DFT results

ωB97X-D3(BJ) gives the gas-phase addition Nb((CH3)3CN)(N(CH3)2)3 + BH3 → NbH(BH2NC(CH3)3)(N(CH3)2)3 (remark: a species has a lower, rearranged form) a B–H distance in the product (broken bond) of 3.15 Å, a MBO(B···H) for the cleaved bond in the product of 0.00, a r(Nb–H) for the bond formed in the product of 1.75 Å, a MBO(Nb–H) for the new bond in the product of 0.97, a r(B–N) for the bond formed in the product of 1.37 Å and a MBO(B–N) for the new bond in the product of 1.34.